DFT results

formula	case	theory	remark	Ru 3d5/2 core-level binding energy relative to E<sub>F</sub> (calibrated against one experimental peak) [eV]	XPS chemical shift of Ru 3d5/2 from the substrate component [eV]
bare Ru(0001)	surface Ru atom (bonded to 9 Ru, and to O of the adsorbate; level with the adsorbate-free surface's top heavy atom; one of 3 alike) beside intact adsorbed Ru(acac)3, coverage 0.63 per nm²	RPBE ΔSCF on r2SCAN+rVV10 geometries	its lab check passed, but had no case like this; partly dissociated, with a bond stretched by over 18%	279.90	-0.09